At the HSE06 ΔSCF level, an Al atom (bonded to 1 H at 1.62 Å and 4 O at 1.74 to 1.94 Å; bonded to the added H; 1.2 Å into the amorphous Al2O3 from the interface) at interstitial H (charge -1; 0.5 Å into the amorphous Al2O3 from the interface) in a stack of amorphous Al2O3 on amorphous SiO2 (remark: atoms' shifts narrowly missed their lab check; one small model of the interface; includes a wider rearrangement of the stack; the frozen core made Al's shifts 12% off in test molecules) shows a XPS binding-energy shift of Al 2p from the same atom's defect-free value of -1.02 eV.